DFT results

formula; system; method; remark; result
tetragonal GeO₂; molybdenum-for-germanium substitution (Mo_Ge), net spin 2 μB at charge 0 and 3 μB at charge -1; hybrid DFT (HSE06); -; "configuration coordinate displacement ΔQ for the 0/-1 transition 0.86 amu^½ Å; maximum atomic displacement between charge states 0 and -1 0.07 Å"
In₂O₃ with an amorphous structure; "O atom (bonded to 4 In; 2.70 Å from the defect) at an O vacancy holding one H (charge +1; as H on metal; the missing O was bonded to 4 In; nearest metals In at 1.9 Å, In at 2.2 Å, In at 2.2 Å, In at 2.7 Å and In at 3.4 Å)"; DFT (r2SCAN); "such values missed their lab check; a learned potential made the glass"; "¹⁷O C_Q 4.06 MHz; EFG asymmetry parameter η 0.18"
CuBr(110); reaction Cu* + Br* → Cu vacancy + CuBr(g) at a top Cu atom (originally bonded to 3 Br), 1.78 nm² cell; rev-vdW-DF2//r²SCAN+rVV10; "not checked against measurements; the whole slab distorted, so it may not be the real surface"; desorption energy of the volatile etch product 2.49 eV
the gas-phase ion-pair formation e⁻ + SiF(NMe2)3 → SiF(NMe2)2⁻ + NMe2⁺ (rearranged) + e⁻; -; r²SCAN-D4//ωB97X-D3(BJ); not checked against measurements; thermochemical threshold at 0 K 8.80 eV